First-principles data

tetragonal intermetallic SrCu4Al8 (I4/mmm) was studied in r²SCAN, where its mean atoms-in-molecules (AIM) basin volume for Sr equals 16.9 Å³, its mean atoms-in-molecules (AIM) basin volume for Cu equals 18.3 Å³ and its mean atoms-in-molecules (AIM) basin volume for Al equals 13.9 Å³. tetragonal zirconium platinum copper silicide ZrPtCuSi2 (I-4m2) was studied in r²SCAN, where its Zr 4d PDOS at E_F (states/eV/Zr atom) equals 0.60, its Pt 5d PDOS at E_F (states/eV/Pt atom) equals 0.14, its Cu 3d PDOS at E_F (states/eV/Cu atom) equals 0.075 and its Si 3p PDOS at E_F (states/eV/Si atom) equals 0.12. orthorhombic tungsten aluminum silicide WAlSi (Fdd2) was studied in r²SCAN, where its W-site V_zz equals -16.3 ×10²¹ V/m², its W-site field-gradient asymmetry parameter equals 0.15, its Al-site V_zz equals -2.30 ×10²¹ V/m², its Al-site field-gradient asymmetry parameter equals 0.02, its size of the Al NMR quadrupolar coupling C_Q equals 8.14 MHz and its highest Al NQR frequency equals 2.44 MHz. Within r2SCAN+rVV10 shifted to the HSE06 gap, C4H3BrN2 (P21/c) is found to have a static index of refraction (electronic only) of 1.83, a clamped-ion dielectric permittivity ε(∞) of 3.34, a refractive index at a wavelength of 589 nm of 1.87, a birefringence Δn at long wavelengths of 0.429, a birefringence at a wavelength of 589 nm of 0.471 and a ν_d of 25. Sc5Sb3N (P63/mcm) was studied in r²SCAN, where its ρλ along the worst axis equals 33.3 ×10⁻¹⁶ Ω m² and its spin polarization of the current equals 13 %. tetragonal uranium nickel carbide UNiC2 (P4/nmm) was studied in r²SCAN, where its unscreened Drude ħω_p equals 1.87 eV, its minimum principal-axis bare plasma energy ħω_p,min equals 1.34 eV, its lowest plasmon excitation energy equals 17.76 eV, its solar-weighted absorptance of an optically thick sample equals 47 %, its luminous transmittance of a 10 nm thick film equals 25 % and its hyperbolic window width equals 0.00 eV. tetragonal intermetallic Zr2AgAu (P4mm) was studied in r²SCAN, where its average partial charge on zirconium by Bader partitioning equals 1.02 e, its average partial charge on silver by Bader partitioning equals -0.67 e and its average partial charge on gold by Bader partitioning equals -1.18 e. monoclinic Os2OF8 (C2/m) was studied in r2SCAN+rVV10, where its atomic volume equals 14.5 Å3/atom.